Relaxed structures from a DFT study of these cases:
- tetrakis(ethylmethylamido)hafnium adsorbed on TiN(111), with a full layer of O in the places of the next N, and H on one O in three
- the reaction O-H* + Hf(NEtMe)4 → O-Hf(NEtMe)3* + HNEtMe (with further changes of bonds; Hf(NEtMe)4 = tetrakis(ethylmethylamido)hafnium) on TiN(111), with a full layer of O in the places of the next N, and H on one O in three

They can include metastable forms and reference structures, such as a clean host or a free molecule. Learned potentials proposed many of the starting structures, and made any amorphous part.

A slab (C12H39HfN67O42Ti84), relaxed in r2SCAN+rVV10 with the first 84 atoms held:
245
Lattice="13.6884 0 0 -6.8442 11.8545 0 0 0 32.5" pbc="T T F"
O 4.563 0 6
O 1.63 0.564 6
O 12.385 1.129 6
O 9.452 1.694 6
O 6.518 2.258 6
O 3.585 2.822 6
O 0.652 3.387 6
O -2.281 3.952 6
O 8.474 4.516 6
O 5.541 5.08 6
O 2.607 5.645 6
O -0.326 6.21 6
O -3.259 6.774 6
O 7.496 7.338 6
O 4.563 7.903 6
O 1.63 8.468 6
O -1.304 9.032 6
O -4.237 9.596 6
O 6.518 10.161 6
O 3.585 10.726 6
O 0.652 11.29 6
Ti 9.126 0 6.95
Ti 6.192 0.564 6.95
Ti 3.259 1.129 6.95
Ti 0.326 1.694 6.95
Ti 11.081 2.258 6.95
Ti 8.148 2.822 6.95
Ti 5.215 3.387 6.95
Ti 2.281 3.952 6.95
Ti -0.652 4.516 6.95
Ti 10.103 5.08 6.95
Ti 7.17 5.645 6.95
Ti 4.237 6.21 6.95
Ti 1.304 6.774 6.95
Ti -1.63 7.338 6.95
Ti -4.563 7.903 6.95
Ti 6.192 8.468 6.95
Ti 3.259 9.032 6.95
Ti 0.326 9.596 6.95
Ti -2.607 10.161 6.95
Ti -5.541 10.726 6.95
Ti 5.215 11.29 6.95
N 0 0 8.17
N 10.755 0.564 8.17
N 7.822 1.129 8.17
N 4.889 1.694 8.17
N 1.956 2.258 8.17
N -0.978 2.822 8.17
N 9.778 3.387 8.17
N 6.844 3.952 8.17
N 3.911 4.516 8.17
N 0.978 5.08 8.17
N -1.956 5.645 8.17
N 8.8 6.21 8.17
N 5.866 6.774 8.17
N 2.933 7.338 8.17
N 0 7.903 8.17
N -2.933 8.468 8.17
N 7.822 9.032 8.17
N 4.889 9.596 8.17
N 1.956 10.161 8.17
N -0.978 10.726 8.17
N -3.911 11.29 8.17
Ti 4.563 0 9.389
Ti 1.63 0.564 9.389
Ti 12.385 1.129 9.389
Ti 9.452 1.694 9.389
Ti 6.518 2.258 9.389
Ti 3.585 2.822 9.389
Ti 0.652 3.387 9.389
Ti -2.281 3.952 9.389
Ti 8.474 4.516 9.389
Ti 5.541 5.08 9.389
Ti 2.607 5.645 9.389
Ti -0.326 6.21 9.389
Ti -3.259 6.774 9.389
Ti 7.496 7.338 9.389
Ti 4.563 7.903 9.389
Ti 1.63 8.468 9.389
Ti -1.304 9.032 9.389
Ti -4.237 9.596 9.389
Ti 6.518 10.161 9.389
Ti 3.585 10.726 9.389
Ti 0.652 11.29 9.389
N 9.12 0.004 10.614
N 6.192 0.565 10.612
N 3.258 1.125 10.615
N 0.323 1.697 10.611
N 11.083 2.259 10.61
N 8.148 2.819 10.614
N 5.212 3.389 10.612
N 2.284 3.953 10.613
N -0.654 4.516 10.61
N 10.102 5.084 10.615
N 7.175 5.646 10.613
N 4.236 6.204 10.611
N 1.301 6.779 10.61
N -1.626 7.342 10.613
N 9.125 7.9 10.613
N 6.189 8.472 10.612
N 3.263 9.034 10.613
N 0.326 9.596 10.613
N -2.608 10.159 10.614
N -5.536 10.728 10.613
N 5.214 11.288 10.614
Ti 0.006 -0.001 11.83
Ti 10.746 0.563 11.83
Ti 7.813 1.129 11.846
Ti 4.888 1.694 11.839
Ti 1.959 2.252 11.83
Ti 9.773 3.388 11.832
Ti 6.841 3.951 11.833
Ti 0.977 5.087 11.828
Ti -1.956 5.656 11.832
Ti 5.868 6.775 11.831
Ti 2.935 7.336 11.834
Ti 0.001 7.908 11.848
Ti -2.934 8.462 11.846
Ti 7.821 9.036 11.834
Ti 1.956 10.161 11.839
Ti -0.976 10.729 11.838
Ti -3.903 11.284 11.845
Ti -0.98 2.828 11.852
Ti 3.909 4.515 11.854
Ti 8.804 6.207 11.859
Ti 4.889 9.602 11.853
N 1.625 0.57 13.075
N 12.388 1.138 13.056
N 9.452 1.695 13.07
N 6.533 2.249 13.07
N 3.585 2.836 13.07
N 0.647 3.381 13.054
N -2.28 3.951 13.055
N 8.48 4.529 13.069
N 5.528 5.075 13.065
N 2.617 5.635 13.062
N -0.33 6.21 13.065
N -3.267 6.769 13.072
N 7.505 7.332 13.064
N 4.566 7.916 13.064
N 1.615 8.466 13.063
N -1.292 9.024 13.07
N -4.236 9.615 13.066
N 6.506 10.159 13.067
N 3.594 10.72 13.068
N 0.655 11.299 13.074
N -2.297 11.852 13.07
Ti 6.113 0.538 14.248
Ti 3.265 1.214 14.248
Ti 8.176 2.906 14.244
Ti 5.28 3.33 14.246
Ti 2.196 3.933 14.246
Ti 10.179 5.042 14.249
Ti 7.089 5.617 14.241
Ti 4.253 6.29 14.241
Ti 1.35 6.725 14.219
Ti -1.689 7.305 14.248
Ti -4.546 7.984 14.234
Ti 6.255 8.414 14.246
Ti 3.18 9.009 14.243
Ti -2.547 10.108 14.247
Ti -5.621 10.71 14.244
Ti 5.23 11.374 14.245
Ti 2.346 11.808 14.246
Ti 0.327 1.695 14.304
Ti 11.071 2.25 14.281
Ti -0.646 4.535 14.258
Ti 0.34 9.668 14.265
O 0.001 0.009 15.276
O 10.754 0.574 15.277
O 4.884 1.695 15.274
O 1.946 2.263 15.28
O -0.993 2.835 15.257
O 9.793 3.384 15.274
O 6.852 3.953 15.274
O 0.965 5.082 15.282
O 5.867 6.775 15.272
O 2.934 7.339 15.26
O -2.929 8.466 15.272
O 7.821 9.035 15.269
O 1.959 10.163 15.28
O -0.979 10.725 15.279
O 7.822 1.131 15.382
O 3.912 4.517 15.381
O -1.931 5.65 15.39
O 8.784 6.206 15.368
O 0.007 7.886 15.371
O 4.889 9.597 15.379
O -3.912 11.29 15.384
H 7.807 1.123 16.344
H 3.954 4.496 16.341
H 8.716 6.218 16.328
H 0.019 7.684 16.338
H 4.895 9.593 16.341
H -3.911 11.292 16.346
H -1.555 3.764 16.802
H 2.119 6.68 17.062
H -3.32 7.19 17.093
H -4.835 9.061 17.305
H 0.588 3.353 17.41
H 9.545 4.14 17.37
H -1.058 9.525 17.522
H 10.951 2.082 17.577
H 1.37 8.963 17.589
H -0.366 1.905 17.677
N -1.455 3.725 17.828
H 1.293 5.331 17.82
C 1.546 6.392 17.946
C -0.212 2.931 18.019
H 8.99 6.749 18.138
N 0.337 7.209 18.103
C -3.777 7.363 18.076
C -4.182 8.831 18.149
H -3.3 9.471 18.096
C 11.059 2.916 18.28
C 9.774 3.714 18.348
C 0.695 8.601 18.379
Hf -1.204 5.933 18.48
C -0.512 9.511 18.468
H 8.945 3.053 18.611
H -0.193 10.535 18.672
H 2.199 6.483 18.824
H 0.068 2.941 19.073
H 9.818 4.513 19.093
N -2.847 6.911 19.105
H -4.724 9.053 19.07
H 11.314 2.494 19.255
H 1.271 8.634 19.318
H -1.191 9.19 19.262
N -0.577 5.427 20.323
C -3.348 7.148 20.443
H 1.261 6.404 20.473
H -2.285 4.206 20.565
H 9.32 6.75 20.557
H -3.391 8.217 20.683
C -1.358 4.464 21.082
C 0.49 6.004 21.13
H -2.706 6.672 21.18
H -0.799 3.534 21.256
H -0.398 7.944 21.466
H 0.966 5.208 21.723
H -1.65 4.858 22.064
C 0.017 7.122 22.054
H 0.852 7.508 22.644
H -0.751 6.783 22.752

A slab (C12H39HfN67O42Ti84), relaxed in r2SCAN+rVV10 with the first 84 atoms held:
245
Lattice="13.6884 0 0 -6.8442 11.8545 0 0 0 32.5" pbc="T T F"
O 4.563 0 6
O 1.63 0.564 6
O 12.385 1.129 6
O 9.452 1.694 6
O 6.518 2.258 6
O 3.585 2.822 6
O 0.652 3.387 6
O -2.281 3.952 6
O 8.474 4.516 6
O 5.541 5.08 6
O 2.607 5.645 6
O -0.326 6.21 6
O -3.259 6.774 6
O 7.496 7.338 6
O 4.563 7.903 6
O 1.63 8.468 6
O -1.304 9.032 6
O -4.237 9.596 6
O 6.518 10.161 6
O 3.585 10.726 6
O 0.652 11.29 6
Ti 9.126 0 6.95
Ti 6.192 0.564 6.95
Ti 3.259 1.129 6.95
Ti 0.326 1.694 6.95
Ti 11.081 2.258 6.95
Ti 8.148 2.822 6.95
Ti 5.215 3.387 6.95
Ti 2.281 3.952 6.95
Ti -0.652 4.516 6.95
Ti 10.103 5.08 6.95
Ti 7.17 5.645 6.95
Ti 4.237 6.21 6.95
Ti 1.304 6.774 6.95
Ti -1.63 7.338 6.95
Ti -4.563 7.903 6.95
Ti 6.192 8.468 6.95
Ti 3.259 9.032 6.95
Ti 0.326 9.596 6.95
Ti -2.607 10.161 6.95
Ti -5.541 10.726 6.95
Ti 5.215 11.29 6.95
N 0 0 8.17
N 10.755 0.564 8.17
N 7.822 1.129 8.17
N 4.889 1.694 8.17
N 1.956 2.258 8.17
N -0.978 2.822 8.17
N 9.778 3.387 8.17
N 6.844 3.952 8.17
N 3.911 4.516 8.17
N 0.978 5.08 8.17
N -1.956 5.645 8.17
N 8.8 6.21 8.17
N 5.866 6.774 8.17
N 2.933 7.338 8.17
N 0 7.903 8.17
N -2.933 8.468 8.17
N 7.822 9.032 8.17
N 4.889 9.596 8.17
N 1.956 10.161 8.17
N -0.978 10.726 8.17
N -3.911 11.29 8.17
Ti 4.563 0 9.389
Ti 1.63 0.564 9.389
Ti 12.385 1.129 9.389
Ti 9.452 1.694 9.389
Ti 6.518 2.258 9.389
Ti 3.585 2.822 9.389
Ti 0.652 3.387 9.389
Ti -2.281 3.952 9.389
Ti 8.474 4.516 9.389
Ti 5.541 5.08 9.389
Ti 2.607 5.645 9.389
Ti -0.326 6.21 9.389
Ti -3.259 6.774 9.389
Ti 7.496 7.338 9.389
Ti 4.563 7.903 9.389
Ti 1.63 8.468 9.389
Ti -1.304 9.032 9.389
Ti -4.237 9.596 9.389
Ti 6.518 10.161 9.389
Ti 3.585 10.726 9.389
Ti 0.652 11.29 9.389
N 9.124 0.004 10.614
N 6.196 0.566 10.614
N 3.258 1.128 10.611
N 0.324 1.693 10.615
N 11.087 2.262 10.614
N 8.147 2.82 10.614
N 5.208 3.392 10.612
N 2.281 3.951 10.615
N -0.654 4.516 10.616
N 10.102 5.083 10.611
N 7.172 5.644 10.609
N 4.238 6.209 10.613
N 1.303 6.775 10.614
N -1.63 7.341 10.615
N 9.125 7.902 10.612
N 6.191 8.47 10.612
N 3.261 9.034 10.611
N 0.325 9.59 10.613
N -2.608 10.165 10.609
N -5.538 10.727 10.613
N 5.213 11.289 10.61
Ti 10.758 0.575 11.836
Ti 4.889 1.7 11.83
Ti 1.954 2.262 11.836
Ti -0.967 2.821 11.849
Ti 9.782 3.387 11.832
Ti 6.834 3.948 11.832
Ti 3.905 4.525 11.845
Ti 0.976 5.081 11.843
Ti -1.952 5.643 11.835
Ti 5.871 6.774 11.833
Ti 2.928 7.337 11.832
Ti -0.004 7.895 11.847
Ti -2.934 8.475 11.835
Ti 7.82 9.035 11.817
Ti 1.95 10.161 11.831
Ti -0.97 10.721 11.832
Ti 6.839 11.852 11.84
Ti 7.823 1.131 11.857
Ti 8.797 6.216 11.853
Ti 4.895 9.598 11.854
Ti -3.914 11.287 11.853
N 1.636 0.562 13.055
N 12.385 1.135 13.076
N 9.44 1.691 13.07
N 6.527 2.251 13.066
N 3.586 2.825 13.074
N 0.634 3.379 13.075
N 11.405 3.952 13.077
N 8.477 4.527 13.054
N 5.535 5.079 13.07
N 2.621 5.634 13.073
N -0.324 6.229 13.074
N -3.265 6.77 13.054
N 7.493 7.346 13.057
N 4.564 7.911 13.051
N 1.626 8.468 13.072
N -1.299 9.031 13.072
N -4.239 9.594 13.058
N 6.524 10.16 13.061
N 3.592 10.721 13.055
N 0.657 11.303 13.067
N -2.289 11.852 13.053
Ti 6.116 0.539 14.238
Ti 11.004 2.232 14.247
Ti 8.162 2.907 14.242
Ti 5.276 3.335 14.245
Ti 2.199 3.916 14.246
Ti -0.643 4.606 14.246
Ti 4.268 6.291 14.248
Ti 1.375 6.722 14.247
Ti -1.713 7.329 14.25
Ti -4.544 7.913 14.226
Ti 6.187 8.447 14.231
Ti 0.341 9.678 14.244
Ti -5.554 10.742 14.23
Ti 2.347 11.8 14.248
Ti 3.268 1.153 14.28
Ti 0.376 1.625 14.253
Ti 10.115 5.071 14.296
Ti 7.145 5.637 14.26
Ti 3.236 9.027 14.273
Ti -2.584 10.143 14.266
Ti 5.223 11.319 14.259
O 8.791 6.209 15.249
O 10.761 0.564 15.278
O 4.886 1.694 15.279
O 1.958 2.247 15.281
O 9.777 3.393 15.281
O 6.839 3.962 15.275
O 0.977 5.081 15.276
O -1.966 5.652 15.282
O 5.882 6.786 15.298
O 2.943 7.344 15.277
O -2.95 8.484 15.298
O 4.883 9.592 15.261
O 1.959 10.158 15.279
O -0.981 10.723 15.275
O -3.898 11.29 15.26
O 6.846 11.821 15.323
O 7.821 1.131 15.38
O -0.978 2.827 15.388
O 3.909 4.517 15.381
O 0.004 7.903 15.383
O 7.829 9.031 15.566
H 7.813 1.134 16.341
H -0.993 2.873 16.347
H 3.889 4.514 16.341
H 0.02 7.899 16.344
H 8.462 6.847 16.609
H 5.275 9.588 16.657
H -4.171 10.983 16.674
H 4.889 0.022 17.262
H 2.953 8.864 17.304
H 8.48 4.374 17.373
H 6.623 6.069 17.387
H -3.29 7.647 17.429
H 0.892 0.537 17.482
H 2.523 1.151 17.521
N 8.386 7.121 17.625
Hf 7.727 9.253 17.602
H 4.058 11.161 17.6
H 5.694 11.775 17.615
N 5.557 9.671 17.705
N -4.476 10.899 17.708
H 10.157 5.967 17.826
H 5.101 7.648 17.868
C 1.858 0.414 17.974
C -3.887 6.974 18.049
C 7.415 6.099 18.14
H -2.856 9.644 18.073
C 5.041 11.018 18.051
C 8.001 4.707 18.295
C 3.301 8.713 18.326
C -2.148 11.653 18.312
C 4.814 8.569 18.385
H 7.187 4.012 18.509
C -3.229 10.594 18.464
H 2.848 7.791 18.697
H -1.222 11.274 18.75
H 4.436 0.722 18.831
H 2.946 9.536 18.948
H 1.776 0.594 19.045
H 8.72 4.65 19.116
H 6.976 6.447 19.076
H -3.745 7.199 19.102
H 4.976 11.144 19.132
H 5.165 8.504 19.419
H 7.101 10.943 19.441
H -3.496 10.442 19.513
N 7.863 8.976 19.66
C 7.405 10.236 20.221
H 8.339 7.058 20.32
C 8.179 8.052 20.734
H -5.514 10.759 20.804
H -3.391 8.485 20.94
H 6.526 10.099 20.87
H 7.309 7.965 21.408
C -4.283 8.425 21.567
H -4.404 9.384 22.072
H -4.109 7.67 22.336

A slab (C12H39HfN67O42Ti84), relaxed in r2SCAN+rVV10 with the first 84 atoms held:
245
Lattice="13.6884 0 0 -6.8442 11.8545 0 0 0 32.5" pbc="T T F"
O 4.563 0 6
O 1.63 0.564 6
O 12.385 1.129 6
O 9.452 1.694 6
O 6.518 2.258 6
O 3.585 2.822 6
O 0.652 3.387 6
O -2.281 3.952 6
O 8.474 4.516 6
O 5.541 5.08 6
O 2.607 5.645 6
O -0.326 6.21 6
O -3.259 6.774 6
O 7.496 7.338 6
O 4.563 7.903 6
O 1.63 8.468 6
O -1.304 9.032 6
O -4.237 9.596 6
O 6.518 10.161 6
O 3.585 10.726 6
O 0.652 11.29 6
Ti 9.126 0 6.95
Ti 6.192 0.564 6.95
Ti 3.259 1.129 6.95
Ti 0.326 1.694 6.95
Ti 11.081 2.258 6.95
Ti 8.148 2.822 6.95
Ti 5.215 3.387 6.95
Ti 2.281 3.952 6.95
Ti -0.652 4.516 6.95
Ti 10.103 5.08 6.95
Ti 7.17 5.645 6.95
Ti 4.237 6.21 6.95
Ti 1.304 6.774 6.95
Ti -1.63 7.338 6.95
Ti -4.563 7.903 6.95
Ti 6.192 8.468 6.95
Ti 3.259 9.032 6.95
Ti 0.326 9.596 6.95
Ti -2.607 10.161 6.95
Ti -5.541 10.726 6.95
Ti 5.215 11.29 6.95
N 0 0 8.17
N 10.755 0.564 8.17
N 7.822 1.129 8.17
N 4.889 1.694 8.17
N 1.956 2.258 8.17
N -0.978 2.822 8.17
N 9.778 3.387 8.17
N 6.844 3.952 8.17
N 3.911 4.516 8.17
N 0.978 5.08 8.17
N -1.956 5.645 8.17
N 8.8 6.21 8.17
N 5.866 6.774 8.17
N 2.933 7.338 8.17
N 0 7.903 8.17
N -2.933 8.468 8.17
N 7.822 9.032 8.17
N 4.889 9.596 8.17
N 1.956 10.161 8.17
N -0.978 10.726 8.17
N -3.911 11.29 8.17
Ti 4.563 0 9.389
Ti 1.63 0.564 9.389
Ti 12.385 1.129 9.389
Ti 9.452 1.694 9.389
Ti 6.518 2.258 9.389
Ti 3.585 2.822 9.389
Ti 0.652 3.387 9.389
Ti -2.281 3.952 9.389
Ti 8.474 4.516 9.389
Ti 5.541 5.08 9.389
Ti 2.607 5.645 9.389
Ti -0.326 6.21 9.389
Ti -3.259 6.774 9.389
Ti 7.496 7.338 9.389
Ti 4.563 7.903 9.389
Ti 1.63 8.468 9.389
Ti -1.304 9.032 9.389
Ti -4.237 9.596 9.389
Ti 6.518 10.161 9.389
Ti 3.585 10.726 9.389
Ti 0.652 11.29 9.389
N 9.124 0.002 10.61
N 6.195 0.566 10.61
N 3.258 1.126 10.613
N 0.323 1.697 10.613
N 11.085 2.26 10.613
N 8.147 2.821 10.61
N 5.212 3.39 10.614
N 2.285 3.954 10.613
N -0.652 4.512 10.613
N 10.1 5.084 10.613
N 7.175 5.647 10.613
N 4.235 6.206 10.614
N 1.3 6.777 10.613
N -1.626 7.34 10.614
N -4.562 7.903 10.611
N 6.19 8.468 10.611
N 3.263 9.033 10.613
N 0.325 9.593 10.614
N -2.611 10.165 10.613
N -5.541 10.727 10.611
N 5.214 11.285 10.613
Ti -0.001 0.004 11.837
Ti 10.76 0.56 11.83
Ti 7.822 1.13 11.85
Ti 4.883 1.692 11.831
Ti 1.957 2.26 11.836
Ti 9.777 3.394 11.832
Ti 6.847 3.958 11.832
Ti 0.977 5.082 11.835
Ti -1.955 5.644 11.837
Ti 8.802 6.218 11.846
Ti 5.865 6.774 11.837
Ti 2.931 7.34 11.838
Ti -2.931 8.47 11.835
Ti 7.821 9.032 11.834
Ti 4.892 9.592 11.846
Ti 1.96 10.158 11.831
Ti -0.984 10.726 11.833
Ti -3.92 11.289 11.845
Ti -0.98 2.823 11.855
Ti 3.912 4.516 11.855
Ti 0.001 7.906 11.856
N 4.565 0.001 13.071
N 1.641 0.556 13.066
N 12.387 1.14 13.067
N 9.444 1.693 13.054
N 6.524 2.253 13.058
N 3.587 2.835 13.066
N 0.639 3.384 13.069
N -2.272 3.945 13.069
N 8.474 4.515 13.072
N 5.529 5.078 13.068
N 2.617 5.638 13.071
N -0.324 6.223 13.071
N -3.272 6.768 13.066
N 7.505 7.329 13.064
N 4.564 7.919 13.069
N 1.619 8.464 13.069
N -1.296 9.025 13.068
N -4.232 9.615 13.064
N 6.503 10.159 13.066
N 3.585 10.725 13.07
N 0.651 11.299 13.056
Ti 3.283 1.206 14.238
Ti 0.388 1.636 14.246
Ti 11.004 2.232 14.238
Ti 5.275 3.335 14.241
Ti 2.202 3.926 14.247
Ti 10.159 5.02 14.245
Ti 7.095 5.616 14.241
Ti -1.713 7.314 14.249
Ti -4.549 7.989 14.236
Ti 6.256 8.415 14.243
Ti 3.178 9.015 14.247
Ti 0.341 9.678 14.239
Ti -2.54 10.115 14.246
Ti -5.62 10.7 14.245
Ti 5.22 11.373 14.246
Ti 6.184 0.565 14.288
Ti 8.149 2.831 14.284
Ti -0.638 4.6 14.251
Ti 4.254 6.295 14.251
Ti 1.368 6.722 14.251
Ti 2.29 11.848 14.268
O 13.684 0 15.276
O 10.747 0.562 15.275
O 7.826 1.132 15.3
O 4.891 1.692 15.279
O 1.959 2.255 15.273
O 9.776 3.381 15.283
O 6.842 3.947 15.276
O 0.978 5.08 15.277
O -1.962 5.643 15.279
O 5.871 6.771 15.278
O 2.933 7.344 15.276
O -2.935 8.472 15.273
O 7.823 9.033 15.273
O 1.957 10.171 15.283
O -0.98 10.732 15.277
O -0.976 2.821 15.383
O 3.911 4.516 15.385
O 8.804 6.227 15.373
O -0.002 7.904 15.382
O 4.891 9.595 15.383
O -3.913 11.291 15.382
H -0.945 2.825 16.344
H 3.896 4.517 16.347
H 8.84 6.31 16.331
H -0.006 7.881 16.343
H 4.926 9.562 16.343
H -3.936 11.276 16.343
H 8.16 4.428 16.946
H 8.199 0.863 16.983
H 3.015 2.413 17.323
H 10.55 1.891 17.382
H 0.991 10.403 17.381
H 3.103 11.302 17.476
H 5.351 1.805 17.583
H 6.088 5.417 17.642
H -0.443 11.403 17.573
H 10.322 5.26 17.804
H 8.951 3.231 17.895
N 8.235 0.54 17.978
C 8.444 4.213 17.978
C 0.533 11.178 17.999
H 4.356 0.495 18.167
C 9.646 0.146 18.262
C 10.604 1.317 18.309
C 3.452 2.451 18.323
H 11.625 0.938 18.398
C 4.661 1.529 18.406
C 9.471 5.216 18.49
H 3.742 3.48 18.554
H 9.04 6.22 18.564
C 6.327 5.185 18.69
N 7.234 4.062 18.782
H 2.678 2.156 19.034
H 0.42 10.82 19.025
H 6.754 6.092 19.137
H 10.409 1.97 19.165
H 5.405 4.961 19.228
H 2.8 11.461 19.215
Hf 7.248 2.136 19.276
H 9.84 4.945 19.481
N 5.381 1.555 19.676
H 4.206 0.107 20.658
C 4.622 1.113 20.82
H 1.012 11.837 20.949
N 8.195 2.061 21.044
H 3.784 1.78 21.051
H 8.818 4.015 21.305
C 8.298 0.73 21.62
H 5.267 1.077 21.7
H 9.346 0.44 21.784
C 8.73 3.106 21.903
H 9.745 2.83 22.228
H 7.77 0.638 22.576
H 6.862 3.699 22.808
C 7.863 3.399 23.124
H 8.297 4.21 23.712
H 7.77 2.531 23.778

A slab (C12H39HfN67O42Ti84), relaxed in r2SCAN+rVV10 with the first 84 atoms held:
245
Lattice="13.6884 0 0 -6.8442 11.8545 0 0 0 32.5" pbc="T T F"
O 4.563 0 6
O 1.63 0.564 6
O 12.385 1.129 6
O 9.452 1.694 6
O 6.518 2.258 6
O 3.585 2.822 6
O 0.652 3.387 6
O -2.281 3.952 6
O 8.474 4.516 6
O 5.541 5.08 6
O 2.607 5.645 6
O -0.326 6.21 6
O -3.259 6.774 6
O 7.496 7.338 6
O 4.563 7.903 6
O 1.63 8.468 6
O -1.304 9.032 6
O -4.237 9.596 6
O 6.518 10.161 6
O 3.585 10.726 6
O 0.652 11.29 6
Ti 9.126 0 6.95
Ti 6.192 0.564 6.95
Ti 3.259 1.129 6.95
Ti 0.326 1.694 6.95
Ti 11.081 2.258 6.95
Ti 8.148 2.822 6.95
Ti 5.215 3.387 6.95
Ti 2.281 3.952 6.95
Ti -0.652 4.516 6.95
Ti 10.103 5.08 6.95
Ti 7.17 5.645 6.95
Ti 4.237 6.21 6.95
Ti 1.304 6.774 6.95
Ti -1.63 7.338 6.95
Ti -4.563 7.903 6.95
Ti 6.192 8.468 6.95
Ti 3.259 9.032 6.95
Ti 0.326 9.596 6.95
Ti -2.607 10.161 6.95
Ti -5.541 10.726 6.95
Ti 5.215 11.29 6.95
N 0 0 8.17
N 10.755 0.564 8.17
N 7.822 1.129 8.17
N 4.889 1.694 8.17
N 1.956 2.258 8.17
N -0.978 2.822 8.17
N 9.778 3.387 8.17
N 6.844 3.952 8.17
N 3.911 4.516 8.17
N 0.978 5.08 8.17
N -1.956 5.645 8.17
N 8.8 6.21 8.17
N 5.866 6.774 8.17
N 2.933 7.338 8.17
N 0 7.903 8.17
N -2.933 8.468 8.17
N 7.822 9.032 8.17
N 4.889 9.596 8.17
N 1.956 10.161 8.17
N -0.978 10.726 8.17
N -3.911 11.29 8.17
Ti 4.563 0 9.389
Ti 1.63 0.564 9.389
Ti 12.385 1.129 9.389
Ti 9.452 1.694 9.389
Ti 6.518 2.258 9.389
Ti 3.585 2.822 9.389
Ti 0.652 3.387 9.389
Ti -2.281 3.952 9.389
Ti 8.474 4.516 9.389
Ti 5.541 5.08 9.389
Ti 2.607 5.645 9.389
Ti -0.326 6.21 9.389
Ti -3.259 6.774 9.389
Ti 7.496 7.338 9.389
Ti 4.563 7.903 9.389
Ti 1.63 8.468 9.389
Ti -1.304 9.032 9.389
Ti -4.237 9.596 9.389
Ti 6.518 10.161 9.389
Ti 3.585 10.726 9.389
Ti 0.652 11.29 9.389
N 9.124 0.002 10.611
N 6.195 0.564 10.609
N 3.261 1.129 10.615
N 0.327 1.694 10.615
N 11.082 2.26 10.614
N 8.147 2.82 10.613
N 5.212 3.389 10.612
N 2.283 3.952 10.611
N -0.652 4.509 10.613
N 10.103 5.084 10.609
N 7.172 5.645 10.613
N 4.234 6.208 10.609
N 1.301 6.778 10.614
N -1.627 7.34 10.615
N 9.125 7.902 10.611
N 6.19 8.467 10.615
N 3.265 9.036 10.614
N 0.325 9.594 10.614
N -2.614 10.165 10.613
N -5.54 10.725 10.616
N 5.214 11.291 10.615
Ti -0.001 0.001 11.846
Ti 10.76 0.561 11.834
Ti 4.894 1.692 11.837
Ti 1.95 2.256 11.834
Ti -0.982 2.814 11.846
Ti 9.777 3.393 11.835
Ti 6.844 3.951 11.817
Ti 0.973 5.08 11.831
Ti -1.947 5.639 11.832
Ti 5.861 6.771 11.836
Ti 2.934 7.349 11.833
Ti -2.934 8.473 11.832
Ti 7.822 9.039 11.833
Ti 4.899 9.598 11.848
Ti 1.959 10.16 11.833
Ti -0.987 10.723 11.833
Ti -3.914 11.302 11.848
Ti 7.82 1.136 11.853
Ti 3.916 4.516 11.854
Ti 8.796 6.207 11.853
Ti 0 7.904 11.856
N 1.646 0.554 13.075
N 12.388 1.149 13.074
N 9.445 1.69 13.055
N 6.518 2.267 13.057
N 3.586 2.831 13.054
N 0.65 3.388 13.075
N -2.276 3.95 13.07
N 8.47 4.511 13.057
N 5.546 5.08 13.058
N 2.615 5.64 13.054
N -0.323 6.222 13.067
N -3.268 6.774 13.053
N 7.502 7.336 13.055
N 4.562 7.909 13.071
N 1.618 8.467 13.068
N -1.295 9.024 13.068
N -4.237 9.596 13.075
N 6.501 10.154 13.074
N 3.585 10.726 13.076
N 0.655 11.299 13.053
N -2.288 11.852 13.071
Ti 6.165 0.558 14.244
Ti 0.399 1.642 14.248
Ti 10.999 2.248 14.248
Ti 8.166 2.832 14.233
Ti 5.213 3.368 14.23
Ti -0.637 4.598 14.244
Ti 7.153 5.654 14.228
Ti 1.367 6.723 14.24
Ti -1.708 7.311 14.243
Ti 6.244 8.403 14.249
Ti 3.183 9.007 14.245
Ti 0.341 9.683 14.246
Ti -2.546 10.11 14.243
Ti -5.622 10.69 14.245
Ti 5.225 11.38 14.248
Ti 3.292 1.209 14.253
Ti 2.258 3.95 14.281
Ti 10.126 5.069 14.257
Ti 4.241 6.242 14.263
Ti -4.559 7.922 14.293
Ti 2.296 11.841 14.287
O 8.805 6.206 15.249
O 0.001 0.001 15.277
O 10.744 0.572 15.284
O 7.814 1.126 15.261
O 4.916 1.709 15.311
O 1.966 2.267 15.283
O 9.766 3.404 15.293
O 3.909 4.526 15.255
O 0.981 5.08 15.281
O -1.96 5.64 15.277
O 5.86 6.753 15.296
O 2.94 7.338 15.277
O -2.937 8.468 15.28
O 7.823 9.02 15.283
O 1.956 10.166 15.282
O -0.977 10.733 15.272
O -0.975 2.823 15.383
O 0 7.903 15.38
O 4.889 9.6 15.384
O -3.913 11.289 15.388
O 6.854 3.955 15.587
H -0.948 2.815 16.344
H 0.001 7.895 16.341
H 4.884 9.626 16.345
H -3.956 11.248 16.347
H 7.44 1.431 16.647
H 4.368 4.465 16.641
H 8.439 5.614 16.61
H 5.185 0.246 17.175
H 2.268 5.736 17.314
H 9.229 2.738 17.391
H 10.143 4.603 17.387
H 6.679 6.772 17.41
H -3.225 7.078 17.384
H 4.096 2.286 17.549
H 9.438 1.026 17.592
H 2.717 3.35 17.576
Hf 6.738 3.776 17.636
N 8.256 5.418 17.633
N 7.42 1.671 17.704
N 4.596 4.325 17.689
H 4.668 6.398 17.701
H 8.195 7.538 17.777
H 0.737 11.464 17.847
C 8.865 1.88 17.968
C 3.701 3.188 18.018
C 7.574 6.677 18.03
C 9.652 5.218 18.145
C 5.519 0.066 18.196
C 6.992 0.391 18.341
C 4.193 5.624 18.308
C 2.693 5.865 18.312
C -3.241 6.5 18.311
H -1.472 10.859 18.402
H -2.209 6.233 18.547
H 2.51 6.896 18.619
H 4.893 0.628 18.892
H 9.039 2.028 19.034
H 2.171 5.207 19.009
H 3.607 3.054 19.095
H 9.626 4.646 19.073
H 7.31 6.695 19.084
H -3.622 7.127 19.12
H 4.612 5.677 19.316
H 7.293 0.419 19.391
H 5.652 2.391 19.491
N 6.951 4.02 19.694
C 6.157 2.952 20.29
H 8.346 5.465 20.319
C 7.63 4.761 20.73
H 6.82 2.217 20.778
H 4.458 4.172 20.901
C 5.095 3.382 21.302
H 8.182 4.086 21.405
H 6.936 5.338 21.357
H 4.463 2.531 21.565
H 5.55 3.75 22.221
